MnB$_{2}$O$_{4}$ (C2/c) was studied in r²SCAN+U, where its ρ equals 3.95 g/cc.

Within r2SCAN, LiSc$_{2}$Rh (Fm-3m) is found to have a ρ of 4.74 g/cc, a cohesive energy of the solid of 4.32 eV atom⁻¹ and a density of states at the Fermi energy of 0.587 per eV per atom.